{"formula": "Sb in place of one Si atom 0.6 Å below the Co/Si-terminated CoSi(100) surface", "case": "Sb relaxes off the site", "xc": "rev-vdW-DF2", "remark": "this method missed its lab check on pure metals; the clean slab may be magnetic", "Sb-on-Si defect formation energy E_f (chemical potentials: gas-phase SbH₃ − 3/2 H₂ for Sb, elemental solid for Si) [eV]": -0.77}
{"formula": "Mo in place of one Ti atom in the top plane of the Ti(0001) surface", "xc": "rev-vdW-DF2", "remark": "this method missed its lab check on pure metals; magnetic, but relaxed without spin", "reaction energy ΔE for host + Mo(s) → Mo-substituted host + Ti(s) [eV]": 0.27}
{"formula": "one Ge dopant at a first-layer Ta lattice site of the Ta(110) slab", "xc": "RPBE on rescaled rev-vdW-DF2 geometries", "remark": "the same calculation in rev-vdW-DF2 missed its lab check on pure metals", "reaction energy ΔE for host + Ge(s) → Ge-substituted host + Ta(s) [eV]": -1.18, "segregation energy relative to the equivalent site 4.6 Å below the surface (negative if this site is favored) [eV]": -0.90}
{"formula": "one S dopant at a first-layer Pd lattice site of the Pd(111) slab", "xc": "BEEF-vdW on rescaled rev-vdW-DF2 geometries", "remark": "the same calculation in rev-vdW-DF2 missed its lab check on pure metals", "E_sub (S from H₂S(g) − H₂(g), Pd to Pd(s)) [eV]": -0.80, "segregation energy relative to the equivalent site 4.5 Å below the surface (negative if this site is favored) [eV]": -0.90}